| crystal | symmetry | method | result |
|---|---|---|---|
| B2 TlY | - | r²SCAN | K<sub>0</sub> 61 GPa |
| monoclinic FeMnY<sub>2</sub>Ge<sub>2</sub>C | #8 | r²SCAN | magnetization 0.090 T; spin polarization at the Fermi level 20 % |
| orthorhombic La-Pt-Ga compound LaPtGa<sub>4</sub> | #63 | r²SCAN | formation energy -0.74 eV per atom |
| monoclinic Pd<sub>3</sub>NiTi<sub>2</sub>HfAs<sub>4</sub> | #6 | r²SCAN | DOS(E<sub>F</sub>) 0.16 per eV per atom |
| monoclinic Rb<sub>2</sub>Co<sub>2</sub>PaO<sub>6</sub> (rubidium cobalt protactinium oxide) | #8 | r2SCAN+U | shortest Co–O distance 1.77 angstrom; shortest Pa–O distance 2.10 angstrom; shortest Rb–O distance 2.97 angstrom |
| CuMgPtO4 | Imma | r2SCAN+U | average on-site plus induced spin moment μ<sub>s</sub> per Cu 1 μ_B |
| monoclinic Y<sub>5</sub>Ta<sub>2</sub>O<sub>12</sub> (yttrium tantalum oxide) | #12 | r²SCAN | R(450 nm) 12 %; R(550 nm) 11 %; R(633 nm) 10 %; R(650 nm) 9 % |
| tetragonal Sr-Ga compound SrGa<sub>6</sub> | #123 | r²SCAN | Ga 4s electron count per atom (filled states) 1.1; normalized first moment of the occupied Ga 4s projected density of states about E<sub>F</sub> -6.66 eV; Ga 4p electron count per atom (filled states) 2.2; normalized first moment of the occupied Ga 4p projected density of states about E<sub>F</sub> -3.44 eV |
| triclinic C<sub>16</sub>H<sub>18</sub>CuO<sub>10</sub> | #2 | r2SCAN+rVV10 | Pugh's ratio B/G 2.42; longitudinal wave velocity 4.05 km/s; sound velocity v<sub>T</sub> (shear mode) 2.09 km/s; average speed of sound 2.34 km/s; Debye temperature θ<sub>D</sub> 335 K; minimum lattice thermal conductivity 1.1 W m-1 K-1 |
| Ba2RhSb | Amm2 | HSE | calculated band gap E<sub>g</sub> 0.00 eV |
| Na2CuV2O4F6·2H2O | P21/c | r²SCAN | average volume per atom 10.3 Å³/atom |
| La6AuAs5 | C2/m | r2SCAN+rVV10 | second-order elastic constant C<sub>11</sub> 113 GPa; second-order elastic constant C<sub>12</sub> 40.6 GPa; second-order elastic constant C<sub>13</sub> 54.0 GPa; second-order elastic constant C<sub>22</sub> 115 GPa; second-order elastic constant C<sub>23</sub> 52.9 GPa; second-order elastic constant C<sub>33</sub> 103 GPa |